Simulation summary

When Nb2TaVGe4Sb4 (I4mm, no. 107) is calculated with LAK (remark: doubtful: it includes the strain energy of another functional's geometry), the enthalpy of mixing ΔH_mix from the P4mm end members NbVGe2Sb2 and NbTaGe2Sb2 is 4.817 meV atom⁻¹.